Computed values

- SnY4GeN2 (space group P-6m2, No. 187): r2SCAN Re(ε) at 633 nm -2.3, absorptive part ε_2 of the complex permittivity for 633 nm light 12
- NaAg2AcF8 (space group I422): r2SCAN enthalpy of formation -2.66 eV/atom
- rubidium dititanate (space group C2/m, No. 12): r2SCAN b-axis hole effective mass 4.3 mₑ, hole eff. mass (13° from bc-plane normal) 7.9 mₑ, effective hole mass along a direction tilted 13° from the c axis 21 mₑ
- Ta2PtAl (space group Immm): r2SCAN resistivity × MFP, worst axis 21.1 ×10⁻¹⁶ Ω m²